Relaxed structures from a DFT study of the reaction O-H* + SiH2Me2 → O-SiHMe2* + H2 (first ligand exchange) on hydroxylated monoclinic HfO2(-111), with 2.3 terminal OH and 2.3 bridging OH per nm²

They can include metastable forms, forms that only their symmetry keeps from distorting, and reference structures, such as a clean host or a free molecule. Many lattices were held, and may come from another functional. Learned potentials proposed many of the starting structures, and made any amorphous part.

A slab (2 C, 20 H, 36 Hf, 78 O and 1 Si atoms), relaxed in r2SCAN+rVV10 with the first 45 atoms held:
137
Lattice="11.8704 0 0 -4.9449 11.0328 0 0 0 27.5" pbc="T T F"
H 5.751 0.775 6.004
H 0.148 4.439 6
H 6.411 8.122 6.001
O 6.536 0.742 6.556
O 0.933 4.409 6.553
O 7.196 8.091 6.554
H 7.313 2.317 6.789
H 1.708 5.995 6.787
H -3.897 9.674 6.787
O 7.827 3.063 7.194
O 2.221 6.74 7.193
O -3.384 10.418 7.194
O 10.59 0.437 7.717
O 4.985 4.115 7.717
O -0.62 7.793 7.717
O 4.18 0.523 7.891
O -1.425 4.201 7.891
O 4.84 7.878 7.891
O 1.743 1.992 8.309
Hf 9.5 2.307 8.263
O 8.008 5.67 8.308
Hf 3.895 5.984 8.263
O 2.403 9.348 8.307
Hf -1.71 9.662 8.263
Hf 6.26 0.164 8.485
O 8.253 0.694 8.528
Hf 3.756 2.563 8.468
Hf 0.655 3.841 8.484
O 2.648 4.372 8.528
Hf -1.849 6.241 8.467
Hf 6.92 7.519 8.484
O -2.957 8.05 8.527
Hf 4.416 9.918 8.467
Hf 0.508 0.409 8.787
Hf 6.774 4.087 8.787
Hf 1.168 7.764 8.787
O 5.817 2.116 9.188
O 0.213 5.793 9.187
O 6.478 9.47 9.187
O -0.556 2.245 9.378
O 5.71 5.923 9.378
O 0.104 9.6 9.378
O 8.502 3.201 9.728
O 2.897 6.879 9.728
O -2.708 10.556 9.728
O 3.69 2.766 10.436
O -1.891 6.463 10.441
O 4.376 10.143 10.424
O 6.606 0.165 10.77
O 1.015 3.849 10.795
O 7.285 7.506 10.802
O 0.202 0.298 10.933
O 6.468 3.981 10.945
O 0.858 7.644 10.953
Hf 5.493 1.978 11.276
Hf -0.11 5.66 11.292
Hf 6.161 9.335 11.288
Hf -0.28 2.29 11.521
O 4.884 7.77 11.547
O 4.22 0.407 11.598
O -1.391 4.092 11.559
Hf 5.983 5.969 11.588
Hf 0.394 9.642 11.568
O 9.63 1.696 11.699
O 4.006 5.357 11.681
Hf 2.915 7.192 11.732
O -1.576 9.02 11.726
Hf 8.501 3.507 11.76
Hf -2.686 10.838 11.758
Hf 8.358 0.129 11.956
Hf 2.754 3.795 11.999
Hf -2.855 7.456 12.002
O 1.737 1.784 12.332
O 2.443 9.182 12.285
O 8.02 5.478 12.359
O 7.221 1.957 12.505
O -3.965 9.315 12.519
O 1.635 5.635 12.569
O 4.536 2.973 12.829
O 5.2 10.343 12.821
O -1.083 6.565 12.884
O -0.26 2.665 13.565
O 5.973 6.261 13.611
O 0.414 9.914 13.586
O 3.272 7.27 13.822
O 8.806 3.539 13.917
O 8.039 0.012 14.039
O -2.37 10.94 13.977
O 2.394 3.629 14.095
O -3.191 7.333 14.092
Hf 1.411 1.698 14.443
Hf 2.16 9.065 14.441
Hf 7.694 5.39 14.505
Hf 2.084 5.709 14.744
O 5.549 1.373 14.848
Hf 7.59 1.923 14.794
Hf 4.519 3.206 14.774
Hf -1.09 6.886 14.831
O 0.9 7.475 14.795
O 6.234 8.746 14.804
Hf -3.643 9.272 14.8
Hf 5.152 10.58 14.778
O 0.227 0.096 14.908
O 6.512 3.754 14.978
Hf -1.265 3.499 15.07
O 0.137 5.113 15.157
O 4.111 5.137 15.155
Hf 4.895 7.168 15.183
Hf -0.591 10.76 15.165
O 9.674 1.613 15.379
O -1.542 8.864 15.381
O -2.336 5.327 15.545
O 3.927 9.114 15.55
O 3.139 1.734 15.718
O 0.346 2.566 16.098
O 6.656 6.378 16.129
O 1.18 9.958 16.075
O 3.009 6.758 16.419
H 7.172 7.115 16.54
H 1.668 10.697 16.518
O 7.407 1.256 16.709
H 0.958 2.973 16.749
O -3.884 8.76 16.747
H 2.572 7.507 16.844
H 4.028 0.156 17.093
H 8.242 1.214 17.184
H -3.077 8.748 17.271
Si 3.198 1.715 17.457
H 2.353 3.037 17.516
H 4.992 3.431 17.57
H 1.329 0.16 17.832
H 5.656 1.864 18.065
C 4.768 2.493 18.105
C 2.049 0.663 18.488
H -2.358 10.916 19.032
H 4.578 2.81 19.137
H 1.478 1.278 19.191

A slab (2 C, 20 H, 36 Hf, 78 O and 1 Si atoms), relaxed in r2SCAN+rVV10 with the first 45 atoms held:
137
Lattice="11.8704 0 0 -4.9449 11.0328 0 0 0 27.5" pbc="T T F"
H 5.751 0.775 6.004
H 0.148 4.439 6
H 6.411 8.122 6.001
O 6.536 0.742 6.556
O 0.933 4.409 6.553
O 7.196 8.091 6.554
H 7.313 2.317 6.789
H 1.708 5.995 6.787
H -3.897 9.674 6.787
O 7.827 3.063 7.194
O 2.221 6.74 7.193
O -3.384 10.418 7.194
O 10.59 0.437 7.717
O 4.985 4.115 7.717
O -0.62 7.793 7.717
O 4.18 0.523 7.891
O -1.425 4.201 7.891
O 4.84 7.878 7.891
O 1.743 1.992 8.309
Hf 9.5 2.307 8.263
O 8.008 5.67 8.308
Hf 3.895 5.984 8.263
O 2.403 9.348 8.307
Hf -1.71 9.662 8.263
Hf 6.26 0.164 8.485
O 8.253 0.694 8.528
Hf 3.756 2.563 8.468
Hf 0.655 3.841 8.484
O 2.648 4.372 8.528
Hf -1.849 6.241 8.467
Hf 6.92 7.519 8.484
O -2.957 8.05 8.527
Hf 4.416 9.918 8.467
Hf 0.508 0.409 8.787
Hf 6.774 4.087 8.787
Hf 1.168 7.764 8.787
O 5.817 2.116 9.188
O 0.213 5.793 9.187
O 6.478 9.47 9.187
O -0.556 2.245 9.378
O 5.71 5.923 9.378
O 0.104 9.6 9.378
O 8.502 3.201 9.728
O 2.897 6.879 9.728
O -2.708 10.556 9.728
O 3.686 2.759 10.435
O -1.89 6.472 10.438
O 4.373 10.135 10.424
O 6.606 0.16 10.761
O 1.013 3.852 10.791
O 7.284 7.513 10.807
O 0.2 0.296 10.931
O 6.471 3.98 10.947
O 0.856 7.639 10.942
Hf 5.491 1.981 11.275
Hf -0.114 5.656 11.292
Hf 6.162 9.336 11.29
Hf -0.275 2.287 11.521
O -1.396 4.094 11.549
Hf 0.393 9.63 11.518
O 4.227 0.406 11.616
Hf 5.984 5.966 11.593
O 4.885 7.766 11.558
O 9.623 1.691 11.698
O 4.007 5.349 11.681
Hf 2.919 7.175 11.731
O -1.577 9.036 11.728
Hf 8.505 3.506 11.768
Hf -2.697 10.87 11.774
Hf 8.356 0.125 11.954
Hf 2.742 3.781 12.005
Hf -2.853 7.467 12.002
O 1.726 1.798 12.341
O 2.435 9.167 12.283
O 8.027 5.484 12.36
O 7.211 1.946 12.511
O -3.961 9.334 12.529
O 1.635 5.634 12.574
O 4.539 2.978 12.824
O 5.189 10.338 12.822
O -1.08 6.588 12.869
O -0.29 2.667 13.544
O 5.976 6.247 13.618
O 0.415 9.866 13.557
O 3.277 7.258 13.831
O 8.777 3.535 13.923
O -2.362 10.967 14.032
O 3.058 11.024 14.034
O 2.409 3.636 14.101
O -3.186 7.341 14.095
Hf 2.197 9.039 14.438
Hf 7.709 5.375 14.508
Hf 1.32 1.783 14.565
Hf 7.58 1.921 14.777
Hf 4.509 3.214 14.768
Hf 2.081 5.707 14.77
Hf -1.095 6.868 14.82
O 0.909 7.484 14.83
O 6.24 8.74 14.812
Hf -3.65 9.284 14.808
Hf 5.148 10.587 14.778
O 0.214 0.082 14.924
O 5.497 1.355 14.856
O 6.496 3.745 14.991
Hf -0.553 10.668 15.039
Hf -1.227 3.478 15.11
O 0.111 5.139 15.063
O 4.115 5.138 15.186
Hf 4.913 7.16 15.187
O 9.614 1.574 15.369
O -1.535 8.857 15.418
O -2.343 5.339 15.566
O 3.934 9.116 15.555
O 3.124 1.858 15.869
O 0.303 2.62 16.039
O 6.665 6.373 16.141
O 1.176 9.96 16.076
O 3.05 6.797 16.436
H 7.182 7.109 16.545
H 1.662 10.731 16.474
O 7.32 1.295 16.717
H 1.646 4.14 16.84
H 2.626 7.562 16.842
O -3.867 8.8 16.772
H 2.17 4.634 17.079
H 8.15 1.243 17.201
H -3.034 8.714 17.246
H 4.035 0.051 17.272
Si 3.368 1.415 17.451
H 5.572 2.466 17.709
H 1.19 0.363 17.881
H 4.258 3.61 18.123
C 4.597 2.571 18.203
C 1.807 1.116 18.382
H 1.216 2.032 18.451
H 4.75 2.358 19.265
H 2.037 0.757 19.39

A slab (2 C, 20 H, 36 Hf, 78 O and 1 Si atoms), relaxed in r2SCAN+rVV10 with the first 45 atoms held:
137
Lattice="11.8704 0 0 -4.9449 11.0328 0 0 0 27.5" pbc="T T F"
H 5.751 0.775 6.004
H 0.148 4.439 6
H 6.411 8.122 6.001
O 6.536 0.742 6.556
O 0.933 4.409 6.553
O 7.196 8.091 6.554
H 7.313 2.317 6.789
H 1.708 5.995 6.787
H -3.897 9.674 6.787
O 7.827 3.063 7.194
O 2.221 6.74 7.193
O -3.384 10.418 7.194
O 10.59 0.437 7.717
O 4.985 4.115 7.717
O -0.62 7.793 7.717
O 4.18 0.523 7.891
O -1.425 4.201 7.891
O 4.84 7.878 7.891
O 1.743 1.992 8.309
Hf 9.5 2.307 8.263
O 8.008 5.67 8.308
Hf 3.895 5.984 8.263
O 2.403 9.348 8.307
Hf -1.71 9.662 8.263
Hf 6.26 0.164 8.485
O 8.253 0.694 8.528
Hf 3.756 2.563 8.468
Hf 0.655 3.841 8.484
O 2.648 4.372 8.528
Hf -1.849 6.241 8.467
Hf 6.92 7.519 8.484
O -2.957 8.05 8.527
Hf 4.416 9.918 8.467
Hf 0.508 0.409 8.787
Hf 6.774 4.087 8.787
Hf 1.168 7.764 8.787
O 5.817 2.115 9.188
O 0.213 5.793 9.187
O 6.478 9.47 9.187
O -0.555 2.245 9.378
O 5.71 5.923 9.378
O 0.105 9.6 9.378
O 8.502 3.201 9.728
O 2.897 6.879 9.728
O -2.708 10.556 9.728
O 3.698 2.766 10.435
O -1.905 6.444 10.435
O 4.361 10.121 10.435
O 6.611 0.15 10.783
O 1.006 3.828 10.783
O 7.27 7.507 10.786
O 0.206 0.297 10.938
O 6.471 3.979 10.939
O 0.866 7.652 10.937
Hf 5.49 1.98 11.292
Hf -0.113 5.657 11.292
Hf 6.151 9.333 11.294
Hf -0.269 2.278 11.543
Hf 0.389 9.633 11.537
O 4.223 0.413 11.614
O -1.379 4.091 11.618
Hf 5.995 5.959 11.559
O 4.884 7.768 11.617
O 9.625 1.684 11.674
Hf 8.51 3.498 11.75
O 4.018 5.36 11.679
O -1.59 9.039 11.673
Hf 2.909 7.17 11.753
Hf -2.702 10.849 11.752
Hf 8.361 0.12 11.981
Hf 2.753 3.794 11.984
Hf -2.852 7.473 11.985
O 8.034 5.478 12.348
O 2.427 9.15 12.347
O 1.766 1.795 12.351
O 7.236 1.954 12.498
O 1.632 5.628 12.504
O -3.979 9.303 12.512
O 4.545 3.007 12.837
O -1.054 6.688 12.841
O 5.211 10.361 12.846
O -0.28 2.529 13.575
O 5.984 6.222 13.592
O 0.373 9.887 13.567
O 8.802 3.525 13.913
O 3.199 7.202 13.929
O -2.416 10.88 13.919
O 2.418 3.65 14.079
O -3.176 7.338 14.082
O 3.081 11.024 14.068
Hf 1.465 1.683 14.507
Hf 7.73 5.362 14.5
Hf 2.119 9.039 14.487
O 5.592 1.389 14.727
O -0.007 5.073 14.737
Hf 7.586 1.932 14.787
Hf 4.49 3.208 14.801
Hf 1.989 5.605 14.792
Hf -1.111 6.888 14.805
O 6.246 8.754 14.792
Hf -3.624 9.282 14.802
Hf 5.148 10.578 14.809
O 0.241 0.095 15.008
Hf -1.262 3.473 15.031
O 6.505 3.766 14.991
O 0.902 7.45 15.007
Hf -0.606 10.827 15.028
Hf 4.994 7.151 15.09
O 9.655 1.577 15.405
O 4.056 5.223 15.38
O -1.549 8.927 15.401
O 3.896 9.047 15.535
O 3.261 1.658 15.57
O -2.336 5.337 15.562
O 0.417 2.721 16.093
O 6.731 6.372 16.078
O 1.077 10.079 16.087
H 0.935 3.472 16.491
H 7.238 7.113 16.501
H 1.594 10.842 16.471
O 7.296 1.328 16.719
O 1.716 5.025 16.732
O -3.874 8.694 16.745
H 2.534 4.952 17.233
H -3.055 8.65 17.249
H 8.089 1.318 17.263
H 4.577 7.177 17.254
H 4.487 10.415 17.715
H 1.976 8.699 17.836
H 6.102 9.622 17.765
C 5.132 9.724 18.267
Si 4.293 8.069 18.442
H 2.01 7.15 18.691
C 2.451 8.15 18.654
H 5.318 10.161 19.253
H 4.926 7.292 19.54
H 2.208 8.663 19.59

A slab (2 C, 20 H, 36 Hf, 78 O and 1 Si atoms), relaxed in r2SCAN+rVV10 with the first 45 atoms held:
137
Lattice="11.8704 0 0 -4.9449 11.0328 0 0 0 27.5" pbc="T T F"
H 5.751 0.775 6.004
H 0.148 4.439 6
H 6.411 8.122 6.001
O 6.536 0.742 6.556
O 0.933 4.409 6.553
O 7.196 8.091 6.554
H 7.313 2.317 6.789
H 1.708 5.995 6.787
H -3.897 9.674 6.787
O 7.827 3.063 7.194
O 2.221 6.74 7.193
O -3.384 10.418 7.194
O 10.59 0.437 7.717
O 4.985 4.115 7.717
O -0.62 7.793 7.717
O 4.18 0.523 7.891
O -1.425 4.201 7.891
O 4.84 7.878 7.891
O 1.743 1.992 8.309
Hf 9.5 2.307 8.263
O 8.008 5.67 8.308
Hf 3.895 5.984 8.263
O 2.403 9.348 8.307
Hf -1.71 9.662 8.263
Hf 6.26 0.164 8.485
O 8.253 0.694 8.528
Hf 3.756 2.563 8.468
Hf 0.655 3.841 8.484
O 2.648 4.372 8.528
Hf -1.849 6.241 8.467
Hf 6.92 7.519 8.484
O -2.957 8.05 8.527
Hf 4.416 9.918 8.467
Hf 0.508 0.409 8.787
Hf 6.774 4.087 8.787
Hf 1.168 7.764 8.787
O 5.817 2.115 9.188
O 0.213 5.793 9.187
O 6.478 9.47 9.187
O -0.555 2.245 9.378
O 5.71 5.923 9.378
O 0.105 9.6 9.378
O 8.502 3.201 9.728
O 2.897 6.879 9.728
O -2.708 10.556 9.728
O 3.699 2.767 10.435
O -1.906 6.447 10.437
O 4.362 10.121 10.435
O 6.611 0.15 10.78
O 1.004 3.83 10.786
O 7.275 7.506 10.787
O 0.207 0.297 10.939
O 6.471 3.976 10.938
O 0.867 7.654 10.939
Hf 5.49 1.978 11.292
Hf -0.121 5.662 11.303
Hf 6.155 9.332 11.295
Hf -0.269 2.28 11.541
Hf 5.997 5.958 11.542
Hf 0.391 9.634 11.542
O 4.223 0.414 11.614
O -1.383 4.09 11.616
O 4.885 7.769 11.613
O 9.623 1.683 11.674
O 4.017 5.362 11.674
O -1.585 9.039 11.681
Hf 8.509 3.494 11.751
Hf 2.906 7.173 11.751
Hf -2.701 10.85 11.752
Hf 8.36 0.117 11.981
Hf 2.752 3.796 11.983
Hf -2.843 7.468 11.998
O 2.429 9.154 12.349
O 1.766 1.798 12.351
O 8.03 5.474 12.354
O 7.233 1.946 12.502
O 1.631 5.628 12.508
O -3.972 9.303 12.511
O 4.546 3.01 12.841
O 5.209 10.364 12.842
O -1.061 6.675 12.857
O -0.281 2.534 13.574
O 5.98 6.212 13.573
O 0.388 9.905 13.57
O 8.79 3.516 13.91
O 3.2 7.209 13.913
O -2.418 10.892 13.918
O 2.42 3.659 14.082
O -3.182 7.332 14.098
O 3.087 11.015 14.079
Hf 1.462 1.687 14.507
Hf 7.724 5.357 14.505
Hf 2.127 9.043 14.499
O 5.589 1.399 14.734
O 6.249 8.752 14.739
Hf 7.584 1.929 14.791
Hf 4.487 3.214 14.805
O -0.016 5.074 14.757
Hf 1.976 5.614 14.783
Hf -3.624 9.288 14.8
Hf 5.149 10.568 14.807
Hf -1.126 6.891 14.852
O 0.236 0.097 15.007
Hf -1.271 3.471 15.031
O 6.5 3.771 15.005
Hf 5.002 7.15 15.033
O 0.905 7.458 14.968
Hf -0.607 10.831 15.026
O 9.655 1.573 15.404
O 4.046 5.25 15.4
O -1.553 8.945 15.39
O 3.258 1.668 15.57
O -2.366 5.308 15.561
O 3.918 9.02 15.573
O 0.41 2.721 16.097
O 6.676 6.395 16.093
O 1.072 10.077 16.093
H 0.931 3.476 16.483
H 7.196 7.151 16.486
H 1.592 10.84 16.478
O 7.299 1.319 16.721
O 1.715 5.026 16.735
O 7.968 8.674 16.722
H -0.644 6.72 16.955
H 2.553 4.937 17.2
H 8.099 1.269 17.253
H -3.114 8.611 17.273
H 1.228 8.652 18.12
Si -0.523 6.958 18.42
H 1.924 7.073 18.529
H -1.645 7.886 18.739
C 1.111 7.768 18.753
H -0.011 4.61 18.906
H -1.763 4.899 18.975
C -0.784 5.309 19.237
H 1.192 8.075 19.8
H -0.734 5.392 20.327

A slab (2 C, 20 H, 36 Hf, 78 O and 1 Si atoms), relaxed in r2SCAN+rVV10 with the first 45 atoms held:
137
Lattice="11.8704 0 0 -4.9449 11.0328 0 0 0 27.5" pbc="T T F"
H 5.751 0.775 6.004
H 0.148 4.439 6
H 6.411 8.122 6.001
O 6.536 0.742 6.556
O 0.933 4.409 6.553
O 7.196 8.091 6.554
H 7.313 2.317 6.789
H 1.708 5.995 6.787
H -3.897 9.674 6.787
O 7.827 3.063 7.194
O 2.221 6.74 7.193
O -3.384 10.418 7.194
O 10.59 0.437 7.717
O 4.985 4.115 7.717
O -0.62 7.793 7.717
O 4.18 0.523 7.891
O -1.425 4.201 7.891
O 4.84 7.878 7.891
O 1.743 1.992 8.309
Hf 9.5 2.307 8.263
O 8.008 5.67 8.308
Hf 3.895 5.984 8.263
O 2.403 9.348 8.307
Hf -1.71 9.662 8.263
Hf 6.26 0.164 8.485
O 8.253 0.694 8.528
Hf 3.756 2.563 8.468
Hf 0.655 3.841 8.484
O 2.648 4.372 8.528
Hf -1.849 6.241 8.467
Hf 6.92 7.519 8.484
O -2.957 8.05 8.527
Hf 4.416 9.918 8.467
Hf 0.508 0.409 8.787
Hf 6.774 4.087 8.787
Hf 1.168 7.764 8.787
O 5.817 2.115 9.188
O 0.213 5.793 9.187
O 6.478 9.47 9.187
O -0.555 2.245 9.378
O 5.71 5.923 9.378
O 0.105 9.6 9.378
O 8.502 3.201 9.728
O 2.897 6.879 9.728
O -2.708 10.556 9.728
O 3.7 2.765 10.436
O -1.907 6.445 10.434
O 4.36 10.121 10.435
O 6.61 0.153 10.785
O 1.006 3.827 10.784
O 7.271 7.504 10.783
O 0.205 0.297 10.937
O 6.472 3.974 10.938
O 0.865 7.655 10.938
Hf 5.49 1.979 11.295
Hf -0.115 5.657 11.292
Hf 6.152 9.334 11.292
Hf -0.271 2.278 11.538
Hf 5.997 5.955 11.543
O 4.224 0.413 11.617
O -1.383 4.091 11.613
O 4.886 7.768 11.618
Hf 0.389 9.636 11.556
O 9.62 1.684 11.673
O 4.019 5.361 11.674
Hf 2.905 7.174 11.749
O -1.586 9.037 11.679
Hf 8.509 3.494 11.752
Hf -2.697 10.848 11.754
Hf 8.358 0.117 11.983
Hf 2.756 3.797 11.984
Hf -2.852 7.471 11.983
O 1.765 1.794 12.349
O 2.428 9.155 12.345
O 8.032 5.473 12.351
O 7.231 1.948 12.514
O 1.631 5.631 12.498
O -3.973 9.304 12.503
O 4.552 3.006 12.849
O -1.06 6.684 12.838
O 5.209 10.365 12.838
O -0.288 2.535 13.568
O 5.985 6.204 13.575
O 0.379 9.898 13.59
O 8.796 3.526 13.918
O 3.195 7.203 13.912
O -2.407 10.875 13.928
O 2.419 3.669 14.072
O -3.184 7.329 14.08
O 3.089 11.013 14.08
Hf 1.454 1.682 14.491
Hf 7.731 5.361 14.508
Hf 2.126 9.038 14.498
O -0.015 5.068 14.727
O 6.256 8.747 14.729
O 5.589 1.398 14.797
Hf 7.588 1.926 14.796
Hf 4.488 3.223 14.814
Hf 1.979 5.61 14.788
Hf -1.115 6.887 14.803
Hf -3.619 9.282 14.792
Hf 5.153 10.563 14.802
O 0.238 0.091 14.998
Hf -1.265 3.472 15.03
O 6.509 3.771 15.008
Hf 5.002 7.15 15.029
O 0.897 7.446 14.987
Hf -0.61 10.826 15.084
O 9.66 1.57 15.398
O 4.047 5.256 15.402
O -1.551 8.907 15.394
O 3.235 1.687 15.524
O -2.344 5.337 15.571
O 3.929 9.013 15.563
O 0.412 2.717 16.088
O 6.678 6.396 16.094
O 1.128 10.044 16.078
H 0.93 3.468 16.487
H 7.196 7.151 16.49
H 1.637 10.787 16.493
O 7.345 1.328 16.743
O 1.683 5.026 16.724
O 7.965 8.695 16.725
H 8.173 1.282 17.231
H -3.1 8.644 17.248
H 2.467 5.035 17.28
H -0.911 10.988 17.279
H 5.506 2.447 17.495
H 3.932 3.337 17.513
C 4.566 2.614 18.036
H 2.193 1.132 18.23
Si 3.666 0.999 18.307
H 4.838 3.065 18.995
H 5.273 0.069 19.936
C 4.189 0.21 19.913
H -1.228 10.267 20.052
H 3.912 0.842 20.762

A slab (2 C, 20 H, 36 Hf, 78 O and 1 Si atoms), relaxed in r2SCAN+rVV10 with the first 45 atoms held:
137
Lattice="11.8704 0 0 -4.9449 11.0328 0 0 0 27.5" pbc="T T F"
H 5.751 0.775 6.004
H 0.148 4.439 6
H 6.411 8.122 6.001
O 6.536 0.742 6.556
O 0.933 4.409 6.553
O 7.196 8.091 6.554
H 7.313 2.317 6.789
H 1.708 5.995 6.787
H -3.897 9.674 6.787
O 7.827 3.063 7.194
O 2.221 6.74 7.193
O -3.384 10.418 7.194
O 10.59 0.437 7.717
O 4.985 4.115 7.717
O -0.62 7.793 7.717
O 4.18 0.523 7.891
O -1.425 4.201 7.891
O 4.84 7.878 7.891
O 1.743 1.992 8.309
Hf 9.5 2.307 8.263
O 8.008 5.67 8.308
Hf 3.895 5.984 8.263
O 2.403 9.348 8.307
Hf -1.71 9.662 8.263
Hf 6.26 0.164 8.485
O 8.253 0.694 8.528
Hf 3.756 2.563 8.468
Hf 0.655 3.841 8.484
O 2.648 4.372 8.528
Hf -1.849 6.241 8.467
Hf 6.92 7.519 8.484
O -2.957 8.05 8.527
Hf 4.416 9.918 8.467
Hf 0.508 0.409 8.787
Hf 6.774 4.087 8.787
Hf 1.168 7.764 8.787
O 5.817 2.116 9.188
O 0.213 5.793 9.187
O 6.478 9.47 9.187
O -0.556 2.245 9.378
O 5.71 5.923 9.378
O 0.104 9.6 9.378
O 8.502 3.201 9.728
O 2.897 6.879 9.728
O -2.708 10.556 9.728
O 3.699 2.766 10.436
O -1.905 6.443 10.435
O 4.358 10.121 10.434
O 6.611 0.15 10.783
O 1.005 3.829 10.786
O 7.271 7.505 10.783
O 0.206 0.301 10.939
O 6.471 3.975 10.937
O 0.866 7.651 10.937
Hf 5.491 1.979 11.293
Hf -0.114 5.655 11.293
Hf 6.15 9.334 11.291
Hf 5.994 5.955 11.538
Hf 0.391 9.633 11.543
O 4.226 0.413 11.618
Hf -0.271 2.281 11.559
O -1.382 4.09 11.616
O 4.883 7.767 11.615
O 9.623 1.682 11.679
O 4.015 5.361 11.673
O -1.586 9.039 11.674
Hf -2.7 10.853 11.75
Hf 8.514 3.492 11.753
Hf 2.903 7.171 11.752
Hf 8.358 0.115 11.984
Hf 2.752 3.795 11.986
Hf -2.85 7.475 11.98
O 1.768 1.8 12.349
O 8.031 5.472 12.347
O 2.426 9.149 12.351
O 7.237 1.949 12.505
O 1.626 5.626 12.512
O -3.974 9.308 12.497
O 4.551 3.01 12.841
O -1.054 6.683 12.844
O 5.205 10.362 12.836
O -0.282 2.542 13.592
O 5.978 6.207 13.568
O 0.379 9.883 13.575
O 8.804 3.525 13.929
O 3.189 7.202 13.919
O -2.409 10.879 13.913
O 2.429 3.66 14.082
O -3.185 7.345 14.068
O 3.076 11.004 14.078
Hf 1.464 1.683 14.501
Hf 7.724 5.361 14.488
Hf 2.125 9.038 14.508
O 5.597 1.394 14.738
O 6.252 8.742 14.726
Hf 7.593 1.926 14.791
Hf 4.494 3.21 14.805
O -0.019 5.075 14.791
Hf 1.981 5.604 14.802
Hf -1.118 6.899 14.808
Hf -3.625 9.286 14.786
Hf 5.15 10.562 14.8
O 0.239 0.087 14.992
O 6.507 3.771 15.008
Hf 4.999 7.148 15.028
O 0.901 7.449 15.009
Hf -0.602 10.827 15.031
Hf -1.272 3.473 15.09
O 9.661 1.542 15.374
O 4.057 5.248 15.402
O -1.556 8.93 15.404
O -2.368 5.37 15.537
O 3.269 1.659 15.563
O 3.922 9.013 15.569
O 0.465 2.695 16.079
O 6.681 6.401 16.088
O 1.075 10.074 16.094
H 0.973 3.437 16.5
H 7.199 7.165 16.47
H 1.595 10.825 16.491
O 7.324 1.341 16.729
O 1.731 5.014 16.745
O 7.956 8.681 16.718
H 8.144 1.265 17.227
H 10.134 3.448 17.235
H 2.551 4.968 17.248
H -3.118 8.666 17.258
H 7.553 4.991 17.841
H -0.187 5.86 17.806
H -1.791 6.668 17.765
C -1.157 5.959 18.307
Si 9.854 4.311 18.443
H 7.558 3.415 18.645
C 8.013 4.41 18.645
H -0.971 6.373 19.303
H -1.398 3.5 19.524
H 7.769 4.896 19.595

A slab (2 C, 18 H, 36 Hf, 78 O and 1 Si atoms), relaxed in r2SCAN+rVV10 with the first 45 atoms held:
135
Lattice="11.8704 0 0 -4.9449 11.0328 0 0 0 27.5" pbc="T T F"
H 5.751 0.775 6.004
H 0.148 4.439 6
H 6.411 8.122 6.001
O 6.536 0.742 6.556
O 0.933 4.409 6.553
O 7.196 8.091 6.554
H 7.313 2.317 6.789
H 1.708 5.995 6.787
H -3.897 9.674 6.787
O 7.827 3.063 7.194
O 2.221 6.74 7.193
O -3.384 10.418 7.194
O 10.59 0.437 7.717
O 4.985 4.115 7.717
O -0.62 7.793 7.717
O 4.18 0.523 7.891
O -1.425 4.201 7.891
O 4.84 7.878 7.891
O 1.743 1.992 8.309
Hf 9.5 2.307 8.263
O 8.008 5.67 8.308
Hf 3.895 5.984 8.263
O 2.403 9.348 8.307
Hf -1.71 9.662 8.263
Hf 6.26 0.164 8.485
O 8.253 0.694 8.528
Hf 3.756 2.563 8.468
Hf 0.655 3.841 8.484
O 2.648 4.372 8.528
Hf -1.849 6.241 8.467
Hf 6.92 7.519 8.484
O -2.957 8.05 8.527
Hf 4.416 9.918 8.467
Hf 0.508 0.409 8.787
Hf 6.774 4.087 8.787
Hf 1.168 7.764 8.787
O 5.817 2.115 9.188
O 0.213 5.793 9.187
O 6.478 9.47 9.187
O -0.555 2.245 9.378
O 5.71 5.923 9.378
O 0.105 9.6 9.378
O 8.502 3.201 9.728
O 2.897 6.879 9.728
O -2.708 10.556 9.728
O 3.704 2.769 10.435
O -1.906 6.454 10.435
O 4.359 10.123 10.437
O 6.616 0.15 10.786
O 1.006 3.831 10.779
O 7.271 7.508 10.79
O 0.206 0.298 10.94
O 6.474 3.975 10.94
O 0.865 7.654 10.938
Hf 5.495 1.977 11.295
Hf -0.117 5.658 11.292
Hf 6.145 9.34 11.306
Hf -0.269 2.281 11.539
Hf 5.997 5.957 11.541
Hf 0.393 9.637 11.543
O 4.225 0.414 11.606
O -1.385 4.092 11.601
O 4.884 7.765 11.62
O 9.627 1.682 11.684
Hf 8.512 3.491 11.749
O 4.019 5.361 11.673
O -1.586 9.039 11.681
Hf -2.698 10.852 11.748
Hf 2.903 7.172 11.75
Hf 8.368 0.11 12
Hf 2.756 3.798 11.979
Hf -2.852 7.474 11.99
O 1.77 1.803 12.341
O 8.037 5.475 12.35
O 2.425 9.15 12.355
O 7.239 1.945 12.512
O 1.627 5.627 12.502
O -3.969 9.308 12.508
O 4.55 3.007 12.843
O -1.068 6.679 12.848
O 5.197 10.345 12.858
O -0.268 2.575 13.562
O 5.988 6.198 13.576
O 0.385 9.907 13.572
O 8.799 3.533 13.914
O 3.189 7.194 13.908
O -2.397 10.897 13.91
O 2.432 3.665 14.076
O -3.2 7.333 14.102
O 3.086 11.008 14.101
Hf 1.472 1.7 14.486
Hf 7.74 5.352 14.494
Hf 2.12 9.036 14.506
O 5.591 1.397 14.746
O 6.255 8.74 14.746
Hf 7.589 1.929 14.798
Hf 4.493 3.214 14.807
O -0.012 5.076 14.75
Hf 1.981 5.607 14.797
Hf -1.119 6.891 14.813
Hf -3.608 9.311 14.776
O 0.234 0.121 14.891
Hf 5.144 10.566 14.856
Hf -1.261 3.474 15.032
O 6.508 3.773 15.007
Hf 4.991 7.152 15.015
O 0.898 7.449 14.999
Hf -0.601 10.827 15.04
O -1.554 8.913 15.348
O 9.659 1.586 15.392
O 4.057 5.253 15.405
O 3.259 1.668 15.57
O -2.349 5.337 15.574
O 3.903 8.982 15.562
O 0.419 2.712 16.088
O 6.675 6.379 16.109
O 1.071 10.068 16.096
H 0.937 3.469 16.483
H 1.593 10.819 16.494
H 7.204 7.058 16.559
O 7.313 1.317 16.725
O 1.703 4.993 16.723
O -3.896 9.151 16.775
H 5.72 10.399 17.007
H 8.114 1.264 17.255
H 2.501 4.947 17.259
Si 6.92 9.849 17.786
H 1.037 1.037 17.941
H 5.645 7.804 18.406
C 0.717 0.279 18.661
C 6.165 8.604 18.943
H -0.013 0.744 19.33
H -3.362 11.009 19.258
H 6.938 8.135 19.56
H 5.44 9.077 19.612
